Calculated properties

Q: What does r2SCAN+D3(BJ) give for GaInS3 (Cmc2_1) (uniaxially strained by -1% along [100])?
A: The longest distance from S to its first shell of neighbours is 2.666 Å and the mean transverse strain is 0.327 %.

Q: What does r2SCAN give for HgZnSTe (I212121) (-0.75% uniaxial strain along [001])?
A: The longest distance from S to its first shell of neighbours is 2.608 Å and the mean transverse strain is 0.299 %.

Q: What does HSE06 give for Au2ZnSiS4 (Pmn21) (-1.2% biaxial strain in the (001) plane) (remark: doubtful: two programs disagree under PBEsol)?
A: The longest distance from S to its first shell of neighbours is 2.533 Å.

Q: What does r2SCAN give for alpha-SSn?
A: The longest distance from S to its first shell of neighbours is 2.642 Å.

Task: estimate the r2SCAN result for CdHgS4Zn2 (Cm) (uniaxially strained by +0.75% along [010]).
Answer: longest distance from S to its first shell of neighbours 2.553 Å and mean transverse strain -0.241 %

Task: estimate the HSE06+D3 result for SSeSi (Ima2) (at a pressure of 6 GPa).
Answer: longest distance from S to its first shell of neighbours 2.114 Å and change in volume -25.18 %

Task: estimate the r2SCAN+D3(BJ) result for Pt2S3Se3Ti (Cm) ((001) biaxial strain, ε = -0.75%).
Answer: longest distance from S to its first shell of neighbours 2.513 Å and strain normal to the (001) plane 0.811 %

Q: What does r2SCAN give for Cu2S2SiTe (Imm2) (at a pressure of 4 GPa)?
A: The longest distance from S to its first shell of neighbours is 2.266 Å and the change in volume is -4.632 %.

Q: What does r2SCAN give for Hf3S8Sr2 (C2/m) (at a pressure of 2 GPa)?
A: The longest distance from S to its first shell of neighbours is 2.954 Å and the change in volume is -3.295 %.

Q: What does r2SCAN+D3(BJ) give for orthorhombic S2Si?
A: The longest distance from S to its first shell of neighbours is 2.128 Å.

Q: What does r2SCAN+rVV10 give for GeS2Sb2Te2 (R3m) (shear strain of +3.6% between the [11-20] and [0001] directions) (remark: doubtful: two programs disagree under rVV10)?
A: The longest distance from S to its first shell of neighbours is 2.916 Å.

Task: estimate the HSE06 result for Cd3ZnS3Te (Pm) (+0.5% biaxial strain in the (010) plane).
Answer: longest distance from S to its first shell of neighbours 2.578 Å and strain normal to the (010) plane -0.479 %